Calculated properties

DFT-r2SCAN gives Sr2LaAgF8 (I4/mmm) a lowest zone-centre optic mode frequency (negative when imaginary) of 76.83 cm-1, a one-third of the trace of the high-frequency dielectric tensor of 2.372, a zero-frequency electronic refractive index (directional average) of 1.540 and a signed birefringence (n_ε − n_ω) of -0.004.